Simulation summary

A Ga atom (neighbours O at 1.85, 1.86 and 1.97 Å; H at 1.52 Å; nearest metal Ga at 2.99 Å; 1.52 Å from the defect) at interstitial H (charge -1; as H on metal; nearest metals Ga at 1.5 Å, Ga at 2.6 Å, Ga at 2.7 Å, In at 2.8 Å and Ga at 3.1 Å) in amorphous In-Ga mixed oxide with a molar In-to-Ga ratio of 1:5 was studied in r²SCAN (remark: not checked against measurements; a learned potential made the glass; usually not the lowest form at this charge; includes a lasting rearrangement of the glass; without the cell's charged background, about 0.2 eV higher per unit of positive charge; with the core hole its sign may differ), where its initial-state Ga 1s core-level binding energy shift relative to the Ga average in the defect-free film equals -0.20 eV and its change in the atom's initial-state Ga 1s binding energy on introducing the defect equals -0.34 eV.

Within binary-encounter-Bethe (BEB) theory on G0W0 levels//ωB97X-D3(BJ), gaseous ZrCl4(CO) (name: carbonyltetrachlorozirconium) (remark: not checked against measurements) is found to have a peak electron-impact total ionization cross section (TICS) of 20.3 Å² and a position of the maximum in the electron ionisation cross-section of 72 eV.

Within rev-vdW-DF2, the reaction Cu(hfac)(cod)(g) + 1/2 [AlCl3]2(g) + 10 H2(g) → CuAl(s) + cod(g) + CH3CCH(g) + C2H4(g) + 3 HCl(g) + 2 H2O(g) + 6 HF(g) (cod: 1,5-cyclooctadiene, hfac: hexafluoroacetylacetonate) (remark: this method missed its lab check, putting depositions too far uphill) is found to have an electronic energy of reaction of 0.62 eV, a Gibbs reaction energy at 200 °C, all gases at 1 bar each of -1.27 eV, a Gibbs reaction energy at 300 °C, all gases at 1 bar each of -1.89 eV and a Gibbs reaction energy at 400 °C, all gases at 1 bar each of -2.47 eV.

Within r2SCAN + T-matrix and Boltzmann transport, B on In's site in bixbyite In2O3 [Ia-3] (C2-symmetric In site, charge +2, B relaxed off the site, no free-carrier scattering, 1e20 defects/cm³) (remark: this method missed its lab check on dopants that give free carriers; the defect's scattering is probably a little low) is found to have a mean phonon-defect scattering rate τ⁻¹ at 0.5 THz from the force-constant perturbation VK alone of 0.13 ns⁻¹, a mean phonon-defect scattering rate τ⁻¹ at 1 THz from the force-constant perturbation VK alone of 2.5 ns⁻¹, a mean phonon-defect scattering rate τ⁻¹ at 1.5 THz from the force-constant perturbation VK alone of 18 ns⁻¹, a mean phonon-defect scattering rate τ⁻¹ at 2 THz from the force-constant perturbation VK alone of 75 ns⁻¹, a mean phonon-defect scattering rate τ⁻¹ at 3 THz from the force-constant perturbation VK alone of 140 ns⁻¹ and a mean phonon-defect scattering rate τ⁻¹ at 4 THz from the force-constant perturbation VK alone of 120 ns⁻¹.

the Si₂Cl₆* → SiCl₂SiCl₃* + Cl* elementary reaction on Si-terminated PtSi ((011) facet, axes b < a < c) with an Si precoverage of 15.8 per nm² (1.58 nm² surface supercell) was studied in harmonic transition-state theory on rev-vdW-DF2 (remark: this method missed its lab check on clean surfaces' barriers; the search may have missed a lower arrangement of the layer; DFT didn't follow the whole path; may be too fast, as any rise to the separated fragments isn't counted), where its log10(kf/s⁻¹) at 200 °C equals 7.2, its log10(kf/s⁻¹) at 300 °C equals 8.0, its log10(kf/s⁻¹) at 400 °C equals 8.6 and its base-10 logarithm of the reactive sticking coefficient at 300 °C equals -4.2.

Within LDA, an α-In2Se3-type monolayer of AlInSeTe2 (Te-Al-Se-In-Te from the bottom) (the polar form is the one with its fourfold metal below, in the reversed form with its fourfold metal above, on the polar form's lattice) (remark: not checked against measurements) is found to have a step in the planar-averaged electrostatic potential, upper vacuum minus lower of 1.260 V.

Within r2SCAN-D4//ωB97X-D3(BJ), the gas-phase ligand-exchange reaction SiBr₄ + SiCl₄ → SiBr₃Cl + SiBrCl₃ (remark: not checked against measurements) is found to have an enthalpy change of the reaction at 298 K of 1.3 kJ mol⁻¹.

An In atom (bonded to 6 O at 2.06 to 2.45 Å) in amorphous 1:4:1 indium-gallium-zinc oxide (defect-free quenched configuration #7) was studied in r²SCAN (remark: such values missed their lab check, which had only other elements; a learned potential made the glass), where its ¹¹⁵In quadrupolar coupling constant C_Q equals 250 MHz and its quadrupolar asymmetry parameter ηQ equals 0.84.

The reaction Mn* + Cl* + CH3SH(g) → Mn(SCH3)* + HCl(g) at a top Mn atom (originally bonded to 5 Cl) on MnCl₂ surface with (10-14) orientation (surface unit cell of 1.58 nm²) was studied in HSE06-D3(BJ)//r2SCAN+rVV10 (remark: not checked against measurements), where its energy change on ligand uptake equals 0.27 eV.

Within r2SCAN on HSE06 geometries, the Nb(Hf)–Sn(Hf) complex in m-HfO₂ (charge 0, spin 1/2, about C1 symmetry, nucleus: Hf with 7 O at 2.03 to 2.25 Å, 3.28 Å from the atom with the most spin) is found to have a site spin magnetisation (Voronoi-cell integration) of 0.000 electrons.

Within r²SCAN, the C(N)–Va(N) complex in wurtzite AlN (charge +2, Cs symmetry, local vibrational mode: the only one) (remark: may lie within the host's longitudinal optical band) is found to have a proportion of the vibrational mode's kinetic energy localised on the carbon of the defect of 0.64, a squared amplitude of the normalised mass-weighted eigenvector on one Al atom at a distance of 1.86 Å from the defect C of 0.08, a squared amplitude of the normalised mass-weighted eigenvector on one Al atom at a distance of 1.89 Å from the defect C of 0.07 and a tilt of the defect C atom's oscillation direction away from the c-axis of 48 degrees.

Within r²SCAN, Sn replacing Si near the interface of Si₄O₅N₂ on Si(001) (1.2 Å from interface 2 in a-Si₄O₅N₂, coordinated by 1 N and 3 O) (remark: one site in one model; includes a wider rearrangement of the stack; the same calculation in HSE06 missed its lab check) is found to have a spacing of the (q/q−1) and (q+1/q) charge transition levels, U_eff = ε(q/q−1) − ε(q+1/q), at q = -1 of -2.15 eV.

Within TASK on r2SCAN geometries, In_Cd-doped wurtzite CdSe (P63mc, 1.39% of Cd sites, 2.4×10²⁰ cm⁻³) (ordered neutral dopants, r2SCAN+rVV10 lattice parameters of the pristine host, spin-orbit coupling neglected) (remark: the same calculation in HSE06 missed its lab check) is found to have a calculated energy gap change due to doping, between the band edges of host character of -0.064 eV.

Within LDA on r2SCAN+rVV10 geometries, the short-circuited Mo(110)/Pca2_1-Hf₀.₅Zr₀.₅O₂(001)/Mo(110) heterostructure (8 cation planes, ordered alloy film, bcc Mo strained in-plane to the film, monodomain with abrupt interfaces, P from cubic fluorite, top electrode's first atomic layer swapped entirely for Pt, up-polarized (toward the top interface)) (remark: not checked against measurements; an electrode reconstructed) is found to have an n-type barrier-height shift at the top interface compared with the unmodified one of 1.60 eV.

Within r2SCAN+rVV10, the reaction O-Mg(C5H5)* + O3 → O-Mg(C5H5O3)* (oxidant's insertion; following O-H* + MgCp2 → O-Mg(C5H5)* + CpH; the grafted Mg is bonded to one O and two OH of the surface) on hydroxylated MgO(111) (bridging OH coverage 13.1 nm⁻²) (surface cell area 0.91 nm²) (remark: not checked against measurements; an electron probably moves on adsorption; its electronic state is in doubt; the surface has already gained unpaired spins) is found to have an E_ads of the unreacted molecule (negative = bound) of -0.72 eV.

Within ωB97M-V/SMD//B3LYP-D4, the wet-etch step in which HF in water breaks the Si-O bond of the SiO₂ cluster model Si(OH)₂F-OSiH₃ (1 extra explicit H2O, 1 M etchant, associative mechanism) (remark: this method missed its lab check) is found to have a gas-phase electronic contribution to the activation free energy at 25 °C of 17.2 kJ mol⁻¹, a contribution of implicit solvation to the free energy of activation at 25 °C of -18.8 kJ mol⁻¹, a ZPE part of the Gibbs barrier (25 °C) of 10.1 kJ mol⁻¹, a ΔH_therm contribution to ΔG‡(25 °C) of -4.8 kJ mol⁻¹ and an entropy term (-TΔS) of the free energy barrier at 25 °C of 53.7 kJ mol⁻¹.

Within r2SCAN+rVV10, single V atom on freestanding 1H-MoSe₂ monolayer with two adjacent Se column vacancies (four Se atoms missing) (remark: this method missed its lab check) is found to have an E_bind at the most favourable binding site, free-atom reference, positive when bound of 4.85 eV, a ΔETS for atom permeation, referenced to the gas-phase atom of -3.99 eV, an E_f at the lowest-energy site (μ_V = bulk V) of 0.07 eV, a transition-state energy of through-layer migration, bulk vanadium as reference of 0.92 eV, an energy of the most strongly bound site measured from the adatom state on the pristine sheet of -2.87 eV and an energy of the penetration transition state referenced to the adatom on the pristine sheet of -2.02 eV.

Within r²SCAN, an O vacancy with added NH near the interface of SiO2 on the polar faces of 4H-SiC (0.7 Å deep in amorphous SiO₂ measured from interface 2, SiO₂ on the (000-1) C face of 4H-SiC) (remark: one site in one model; not checked against measurements) is found to have a passivation reaction energy (negative if exothermic) exchanging atoms with N2 molecules and H2 molecules (Fermi level at mid-gap of 4H-SiC) of -1.50 eV and a passivation reaction energy (negative if exothermic) from NH3, releasing H2 (Fermi level at mid-gap of 4H-SiC) of -0.51 eV.

Within r²SCAN, the recoil ejection of Ge from the surface of Si0.5Ge0.5(100)-(2×1), with one H on each dimer atom, then modified (H replaced by F: 4.9 per nm²) (kick along the outward normal to the Ge atom, which has 2 Ge-Si and 1 Ge-Ge bonds to the surface and lies 2.62 Å below the highest atom, 1.22 nm² cell at 0 K) (remark: Bader's method divides the host's own bonds unreliably) is found to have a Bader partial charge on the recoil germanium atom before it is kicked of -0.03 e, an avg. Bader charge (bonded Ge neighbors, pre-kick) of 0.14 e and an avg. Bader charge (bonded Si neighbors, pre-kick) of 0.22 e.

perovskite CaTiO3 with 2 Bi for Ca and 1 Ca vacancy in 8 formula units (lowest arrangement found, stress-free, space group Pm, pseudocubic axes a ≤ b ≤ c) was studied in PBEsol (remark: the same calculation in r2SCAN+rVV10 missed its lab check; the perovskite cell's tilts and polarity may come from its cation order; the cell is polar, so this may be a frozen ferroelectric's response), where its soft-mode wavenumber along a equals 72 cm⁻¹, its soft-mode wavenumber along b equals 68 cm⁻¹, its polar soft-mode frequency ωSM along c equals 68 cm⁻¹, its relative contribution of the soft mode to the lattice dielectric constant along a equals 0.28, its soft-mode share of the b-axis lattice permittivity equals 0.48 and its soft-mode fraction of the ionic dielectric constant along c equals 0.17.

The reaction In(tfac)2* + F* → In vacancy + InF(tfac)2(g) (tfac = trifluoroacetylacetonate) at a top In atom (originally bonded to 6 F) on InF₃ surface with (01-12) orientation (surface unit cell of 1.17 nm²) was studied in HSE06-D3(BJ)//r2SCAN+rVV10 (remark: not checked against measurements; a state may be metastable), where its desorption energy (E_des) of the etch product equals 3.81 eV.

Ta-doped ZnO (P63mc, 1.39% of Zn sites substituted, 5.9×10²⁰ cm⁻³) (periodically repeated neutral impurity with 3m point symmetry, at the pure host's r2SCAN lattice constants, SOC not included) was studied in TASK on r2SCAN geometries (remark: not checked against measurements; another form is close in energy, and other methods may prefer it; one dopant per cell can't show mixed charge states), where its number of conduction-band electrons per donor equals 1.

The B(Be)–B(Be) complex in α-BeO (charge 0, atom: B with 3 O at 1.40 to 1.64 Å and 1 B at 1.73 Å, part of the defect) was studied in r²SCAN, where its QTAIM atomic charge of B in the ground state equals 1.61 e.

Within rev-vdW-DF2, a single Cr adatom on uncoated GaN(10-10) (remark: the same calculation in r2SCAN+rVV10 missed its lab check on barriers; the adatom is metastable, as it's lower once it enters or rearranges the surface; assumes that the spin changes freely along the path) is found to have a lowest hopping diffusion barrier of 0.332 eV and an Ea for hopping along the second-fastest diffusion direction of 1.372 eV.